phi-In2Ag [I4/mcm, tetragonal] (at 4 GPa) was studied in DFT-PBEsol, where its volume change equals -5.048 %.
Within DFT-PBEsol, TiPbO3 [P4mm, tetragonal] (at 12 GPa) is found to have a volume change of -8.877 %.
α-MoB2 [P6/mmm, hexagonal] (at 4 GPa) was studied in DFT-PBEsol, where its volume change equals -1.208 %.
Within DFT-r2SCAN, tetragonal PtS (at 16 GPa) is found to have a volume change of -9.242 %.
Within DFT-PBEsol, TlBiS2 [R-3m] (at 4 GPa) is found to have a volume change of -6.946 %.
Within DFT-PBEsol, hexagonal La2O3 [P-3m1, trigonal] (at 6 GPa) is found to have a volume change of -4.595 %.
hexagonal La2O2S (at 8 GPa) was studied in DFT-PBEsol, where its volume change equals -6.220 %.
layered alpha-AlLiO2 (at 1.5 GPa) was studied in DFT-PBEsol, where its volume change equals -1.025 %.
hexagonal close-packed Re (at 10 GPa) was studied in DFT-PBEsol, where its volume change equals -2.387 %.
NaN3 [R-3m] (at 3 GPa) was studied in DFT-PBEsol, where its volume change equals -9.604 %.
γ-MoC (at 2.5 GPa) was studied in DFT-PBEsol, where its volume change equals -0.663 %.
cristobalite-type BPO4 [I-4] (at 8 GPa) was studied in DFT-PBEsol, where its volume change equals -11.60 %.
palladinite (PdO) (at 5 GPa) was studied in DFT-PBEsol, where its volume change equals -2.657 %.
rhombohedral AlLaO3 (at 6 GPa) was studied in DFT-r2SCAN, where its volume change equals -2.760 %.
Pt2Si [I4/mmm] (at 6 GPa) was studied in DFT-PBEsol, where its volume change equals -2.444 %.
Tl [P63/mmc] (at 1 GPa) was studied in DFT-r2SCAN, where its volume change equals -2.965 %.
γ-AlTi (at 20 GPa) was studied in DFT-PBEsol, where its volume change equals -12.13 %.
Within DFT-PBEsol, Hf2N2S [P-3m1, trigonal] (at 6 GPa) is found to have a volume change of -3.067 %.
Within DFT-PBEsol, ordered AlP0.5Sb0.5 [P-4m2, tetragonal] (at 2 GPa) is found to have a volume change of -2.758 %.
B4 ZnO (at 6 GPa) was studied in DFT-PBEsol, where its volume change equals -3.674 %.
CaC2 [I4/mmm, tetragonal] (at 15 GPa) was studied in DFT-PBEsol, where its volume change equals -16.07 %.
Within DFT-PBEsol, hcp Mg [P63/mmc] (at 4 GPa) is found to have a volume change of -8.589 %.
delafossite InAgO2 (at 16 GPa) was studied in DFT-PBEsol, where its volume change equals -10.16 %.
Nb2C [P-3m1, trigonal] (at 12 GPa) was studied in DFT-PBEsol, where its volume change equals -4.566 %.